First-principles data

* ZnMn2SiS5 in Cmm2: r2SCAN+rVV10 largest atomic magnetic moment 4.10 μB, magnetization 0.00 T, energy change from FM to the most stable non-FM ordering -125 meV per magnetic atom
* ThNiSn in F-43m: DFT-r2SCAN theoretical smallest direct band-gap energy E_g,dir 0.53 eV
* cubic aluminum nitride in F4̄3m, no. 216, type: rock salt: derived from the RPA on a second structure type (on r2SCAN's orbitals) abs(E_RPA − E_RPA(rock salt)) 125 meV/atom
* GeO₇V₂ in R3̄c, no. 167: r2SCAN+rVV10 mean atomic volume 14.9 Å^3/atom